First-principles data

DFT (LDA) predicts that a sheet of MoTe2 (two layers, turned 180°, Te over Mo) has an electron affinity χ of 4.05 eV.